Within PET-OMAD-S+D3(BJ) (machine-learned potential), MgHg₆Se₅Te₂ in R3m ((0001) plane strained biaxially by -1.6%) is found to have an E_strained − E_unstrained of 3.397 meV per atom and a mean in-plane stress σ∥ (positive = tensile) of -1.181 GPa.
Within r2SCAN, wurtzite CdSe in P63mc (+1.5% uniaxial strain along [11-20], other dimensions held) is found to have an E_strained − E_unstrained of 1.459 meV per atom and a σ (uniaxial, tension positive) of 1.067 GPa.
the gold indium antimonide Au₃InSb₂ in I4/mmm (+5.4% shear deformation between [100] and [001]) was studied in SevenNet-l3i5 (machine-learned potential), where its E_strained − E_unstrained equals 1.294 meV per atom and its shear stress equals 0.320 GPa.
Within r2SCAN, InGa₂AlSb₂As₂ in Cm (uniaxially strained by -1% along [001]) is found to have an E_strained − E_unstrained of 0.788 meV per atom and a σ (uniaxial, tension positive) of -0.926 GPa.
Within PET-OMat-S (machine-learned potential), the titanium gold nitride Ti₃AuN in Pm3̄m ((001) plane strained biaxially by +3%) is found to have an E_strained − E_unstrained of 23.92 meV per atom and a mean in-plane stress σ∥ (positive = tensile) of 8.582 GPa.
Within BEEF-vdW, D019 WCo3 in P63/mmc (-3% biaxial strain in the (10-10) plane) (remark: doubtful) is found to have an E_strained − E_unstrained of 38.18 meV per atom and a mean in-plane stress σ∥ (positive = tensile) of -17.78 GPa.
Ruddlesden–Popper Sr₃Ti₂O₇ in I4/mmm ((001) plane strained biaxially by +1.6%) was studied in LDA, where its E_strained − E_unstrained equals 6.110 meV per atom and its mean in-plane stress σ∥ (positive = tensile) equals 5.030 GPa.
Within r²SCAN+D3(BJ), Mo₃S₃Se₂Te in P3m1 (uniaxially strained by +1.6% along [11̄00]) is found to have an E_strained − E_unstrained of 2.699 meV per atom and a σ (uniaxial, tension positive) of 2.696 GPa.
monoclinic barium bismuthate in C2/m ((001) plane strained biaxially by -2%) was studied in PBEsol, where its E_strained − E_unstrained equals 6.994 meV per atom and its mean in-plane stress σ∥ (positive = tensile) equals -3.462 GPa.
the lithium magnesium bromide Li₂MgBr₄ in Cmmm (+1.5% shear deformation between [100] and [001]) was studied in MACE-MPA-0 (machine-learned potential), where its E_strained − E_unstrained equals 0.143 meV per atom and its shear stress equals 0.124 GPa.
Within r2SCAN, sodium metaborate (NaBO₂) in Cmc2₁ (uniaxially strained by +3% along [010], zero transverse strain) is found to have an E_strained − E_unstrained of 4.213 meV per atom and a σ (uniaxial, tension positive) of 3.422 GPa.
SnGeO₄ in Pmmm (uniaxially strained by +4.5% along [100]) was studied in PBEsol, where its E_strained − E_unstrained equals 19.72 meV per atom and its σ (uniaxial, tension positive) equals 12.56 GPa.